First-principles data

compound, symmetry, system, functional, remark, result, experiment
ZrPd, P4/nmm, -, DFT-PBEsol, "doubtful: differences from other cells or methods may come from unequal k-meshes, smearings or other settings", Hill shear modulus 49.90 GPa; Young's modulus (Voigt–Reuss–Hill average) 133.6 GPa; c11 169.7 GPa; c12 132.6 GPa; c13 106.5 GPa; c33 213.7 GPa, -
PtCuAl2, Cmme, -, PET-OMat-S (machine-learned potential), -, Hill shear modulus 55.19 GPa; Young's modulus (Voigt–Reuss–Hill average) 147.3 GPa; Poisson's ratio (Hill) 0.334; longitudinal wave speed c_L in a polycrystal 4.897 km/s; transverse elastic wave velocity in the polycrystal 2.445 km/s; Debye temperature (elastic) 338.4 K, -
La2NiGaO6, C2/m, FM, DFT-PBEsol, -, Hill shear modulus 47.19 GPa; Young's modulus (Voigt–Reuss–Hill average) 129.8 GPa; maximum atom-resolved spin moment 0.741 μB; Poisson's ratio (Hill) 0.375; longitudinal wave speed c_L in a polycrystal 5.679 km/s; transverse elastic wave velocity in the polycrystal 2.541 km/s, -
Cr2NiAu, P4/mmm, -, PET-OMat-S (machine-learned potential), -, Hill shear modulus 100.5 GPa; Young's modulus (Voigt–Reuss–Hill average) 260.2 GPa; frequency of the highest optical mode at Γ in the computed cell 292.2 cm^-1; Poisson's ratio (Hill) 0.294; longitudinal wave speed c_L in a polycrystal 5.439 km/s; transverse elastic wave velocity in the polycrystal 2.937 km/s, -
AlZn2SbO6, R3, keeping the ScZn2SbO6 lattice, MACE-MPA-0 (machine-learned potential), -, Hill shear modulus 55.24 GPa; Young's modulus (Voigt–Reuss–Hill average) 143.2 GPa; c11 235.8 GPa; c12 95.79 GPa; c13 46.25 GPa; c33 215.1 GPa, -
Mg2LiAlTe4, I-42m, -, SevenNet-0 (machine-learned potential), -, Hill shear modulus 12.27 GPa; Young's modulus (Voigt–Reuss–Hill average) 32.39 GPa; c11 40.18 GPa; c12 22.03 GPa; c13 26.04 GPa; c33 43.13 GPa, -
CoAu7, I4/mmm, -, PET-OMat-S (machine-learned potential), not the ground state, Hill shear modulus 16.17 GPa; Young's modulus (Voigt–Reuss–Hill average) 46.64 GPa; c11 146.3 GPa; c12 128.2 GPa; c13 128.0 GPa; c33 144.6 GPa, -
K2CaHfSe4, P2/m, -, PET-MAD-S 1.6 (machine-learned potential), -, Hill shear modulus 27.13 GPa; Young's modulus (Voigt–Reuss–Hill average) 66.22 GPa; Poisson's ratio (Hill) 0.220; longitudinal wave speed c_L in a polycrystal 4.059 km/s; transverse elastic wave velocity in the polycrystal 2.431 km/s; Debye temperature (elastic) 264.7 K, -
YGa3N4, Pmm2, -, DFT-PBEsol, -, Hill shear modulus 57.66 GPa; Young's modulus (Voigt–Reuss–Hill average) 154.1 GPa; Poisson's ratio (Hill) 0.337; longitudinal wave speed c_L in a polycrystal 6.377 km/s; transverse elastic wave velocity in the polycrystal 3.166 km/s, -
MgCd4STe4, I-4m2, -, SevenNet-l3i5 (machine-learned potential), -, Hill shear modulus 12.41 GPa; Young's modulus (Voigt–Reuss–Hill average) 33.52 GPa; c11 58.41 GPa; c12 22.15 GPa; c13 32.32 GPa; c33 45.80 GPa, -
CdPbCu4O6, Pmm2, -, SevenNet-0 (machine-learned potential), -, Hill shear modulus 23.10 GPa; Young's modulus (Voigt–Reuss–Hill average) 61.99 GPa; Poisson's ratio (Hill) 0.342; longitudinal wave speed c_L in a polycrystal 3.746 km/s; transverse elastic wave velocity in the polycrystal 1.836 km/s; Debye temperature (elastic) 257.6 K, -
CdBe4S2Se3, I-4m2, -, PET-OMat-S (machine-learned potential), -, Hill shear modulus 40.93 GPa; Young's modulus (Voigt–Reuss–Hill average) 103.3 GPa; c11 135.0 GPa; c12 26.11 GPa; c13 51.74 GPa; c33 123.2 GPa, -
chalcopyrite copper gallium disulfide, I-42d, -, PET-OMat-S (machine-learned potential), -, Hill shear modulus 35.27 GPa; Young's modulus (Voigt–Reuss–Hill average) 91.55 GPa; c11 104.3 GPa; c12 61.38 GPa; c13 61.11 GPa; c33 103.3 GPa, -
CdGeS2, P4/mmm, on the lattice of MgGeS2, PET-OMat-S (machine-learned potential), -, Hill shear modulus 39.76 GPa; Young's modulus (Voigt–Reuss–Hill average) 104.2 GPa; c11 144.7 GPa; c12 91.81 GPa; c13 41.82 GPa; c33 182.2 GPa, -
ScPbIO6, P312, on the lattice of GaPbIO6, DFT-PBEsol, -, Hill shear modulus 36.33 GPa; Young's modulus (Voigt–Reuss–Hill average) 98.95 GPa; c11 209.0 GPa; c12 138.8 GPa; c13 80.89 GPa, -
Pd4AgGa, Cmmm, -, MACE-MPA-0 (machine-learned potential), -, Hill shear modulus 43.54 GPa; Young's modulus (Voigt–Reuss–Hill average) 118.6 GPa; Poisson's ratio (Hill) 0.362; longitudinal wave speed c_L in a polycrystal 4.334 km/s; transverse elastic wave velocity in the polycrystal 2.015 km/s; Debye temperature (elastic) 270.6 K, -
HfZr3Mo2Si4, Cm, -, PET-OMat-S (machine-learned potential), -, Hill shear modulus 108.2 GPa; Young's modulus (Voigt–Reuss–Hill average) 264.3 GPa; frequency of the highest optical mode at Γ in the computed cell 439.8 cm^-1; energy difference ΔE with respect to the Amm2 ordered configuration 0.014 meV/atom; Poisson's ratio (Hill) 0.221; longitudinal wave speed c_L in a polycrystal 6.410 km/s, -
rock salt indium(III) nitride, -, keeping the HfN lattice, rev-vdW-DF2, -, Hill shear modulus 144.7 GPa; Young's modulus (Voigt–Reuss–Hill average) 373.7 GPa; c11 516.5 GPa; c12 190.4 GPa; c44 133.6 GPa, -
Sc5Bi4Se, I4/mmm, -, SevenNet-0 (machine-learned potential), -, Hill shear modulus 18.08 GPa; Young's modulus (Voigt–Reuss–Hill average) 49.39 GPa; c11 81.65 GPa; c12 67.16 GPa; c13 38.44 GPa; c33 99.88 GPa, -
TaCoGe, P4222, -, MACE-MPA-0 (machine-learned potential), -, Hill shear modulus 52.58 GPa; Young's modulus (Voigt–Reuss–Hill average) 141.9 GPa; frequency of the highest optical mode at Γ in the computed cell 206.6 cm^-1; energy difference ΔE with respect to the F-43m ordered configuration 248.9 meV/atom; Poisson's ratio (Hill) 0.350; longitudinal wave speed c_L in a polycrystal 4.604 km/s, -
AlGaN2, P-3m1, -, DFT-r2SCAN, -, Hill shear modulus 194.2 GPa; Young's modulus (Voigt–Reuss–Hill average) 466.6 GPa; c11 572.2 GPa; c12 129.6 GPa; c13 75.66 GPa, -
ScNb2O6, P-1, -, MACE-MPA-0 (machine-learned potential), -, Hill shear modulus 72.11 GPa; Young's modulus (Voigt–Reuss–Hill average) 189.7 GPa; energy difference ΔE with respect to the P21/c ordered configuration 3.506 meV/atom; Poisson's ratio (Hill) 0.316; longitudinal wave speed c_L in a polycrystal 7.395 km/s; transverse elastic wave velocity in the polycrystal 3.838 km/s, -
Mo4Cr3WMn4Si4, P-43m, -, SevenNet-l3i5 (machine-learned potential), -, Hill shear modulus 42.82 GPa; Young's modulus (Voigt–Reuss–Hill average) 123.2 GPa; c11 349.9 GPa; c12 329.7 GPa; c44 99.42 GPa; Poisson's ratio (Hill) 0.439, -
rock salt lead(II) telluride, Fm-3m, -, PET-MAD-S 1.6 (machine-learned potential), -, Hill shear modulus 19.99 GPa; Young's modulus (Voigt–Reuss–Hill average) 51.13 GPa; relative energy E_rel vs. the NiAs-type polymorph -32.32 meV/atom; Poisson's ratio (Hill) 0.279; longitudinal wave speed c_L in a polycrystal 2.870 km/s; transverse elastic wave velocity in the polycrystal 1.589 km/s, "shear modulus 21.1 GPa (rock salt, ultrasonic sound velocity), Young's modulus 54.1 GPa (300 K, from measured sound speeds, ultrasonic pulse-echo), Poisson's ratio 0.26, longitudinal speed of sound 2910 m/s (rock-salt, ultrasonic), transverse speed of sound 1610 m/s (rock-salt, ultrasonic)"
CdHgZnTe3, P3m1, -, DFT-r2SCAN, -, Hill shear modulus 16.46 GPa; Young's modulus (Voigt–Reuss–Hill average) 43.77 GPa; c11 67.00 GPa; c12 30.44 GPa; c13 28.13 GPa, -
MnCoPt6, P4mm, -, MACE-MPA-0 (machine-learned potential), -, Hill shear modulus 88.22 GPa; Young's modulus (Voigt–Reuss–Hill average) 235.6 GPa; frequency of the highest optical mode at Γ in the computed cell 198.0 cm^-1; Poisson's ratio (Hill) 0.335; longitudinal wave speed c_L in a polycrystal 4.472 km/s; transverse elastic wave velocity in the polycrystal 2.226 km/s, -
MgCdS2, P-4m2, -, DFT-PBEsol, -, Hill shear modulus 17.71 GPa; Young's modulus (Voigt–Reuss–Hill average) 48.37 GPa; c11 90.99 GPa; c12 37.73 GPa; c13 53.22 GPa, -
L12-ordered AgCu3, -, keeping the PdCu3 lattice, PET-MAD-S 1.6 (machine-learned potential), -, Hill shear modulus 52.48 GPa; Young's modulus (Voigt–Reuss–Hill average) 141.3 GPa; c11 189.8 GPa; c12 134.1 GPa; c44 80.15 GPa; Poisson's ratio (Hill) 0.346, -
MnFe8Pt2Pd, Amm2, -, MACE-MPA-0 (machine-learned potential), not the ground state, Hill shear modulus 49.86 GPa; Young's modulus (Voigt–Reuss–Hill average) 134.8 GPa; Poisson's ratio (Hill) 0.351; longitudinal wave speed c_L in a polycrystal 4.547 km/s; transverse elastic wave velocity in the polycrystal 2.176 km/s; Debye temperature (elastic) 308.9 K, -
In2Ga2Al3As7, R3m, -, PET-OMat-S (machine-learned potential), -, Hill shear modulus 33.14 GPa; Young's modulus (Voigt–Reuss–Hill average) 83.59 GPa; c11 107.2 GPa; c12 35.96 GPa; c13 29.99 GPa; c33 118.6 GPa, -
MgCdSe2, P-4m2, -, PBEsol+D3(BJ), -, Hill shear modulus 13.66 GPa; Young's modulus (Voigt–Reuss–Hill average) 37.75 GPa; c11 77.10 GPa; c12 36.28 GPa; c13 47.88 GPa, -
KTlBr2, R-3m, keeping the KTlI2 lattice, N12, -, Hill shear modulus 3.48 GPa; Young's modulus (Voigt–Reuss–Hill average) 8.45 GPa; c11 10.89 GPa; c12 2.30 GPa; c13 1.44 GPa, -